{"formula": "Ga8Se3S5", "sg": "P3m1", "case": "neutral missing S atom (site 2 of 5), 48-atom supercell, elemental reference states", "xc": "r2SCAN-L", "remark": "doubtful: it includes the strain energy of another functional's geometry", "E_form [eV]": 3.23}